{"compound": "L12 HfIr3", "method": "LDA", "remark": "without LO-TO splitting", "highest optical phonon frequency at Γ [cm⁻¹]": 181}
{"compound": "RbKNaSb", "space_group": "P63mc", "method": "PET-OMAD-S (machine-learned potential)", "remark": "without LO-TO splitting", "highest optical phonon frequency at Γ [cm⁻¹]": 148}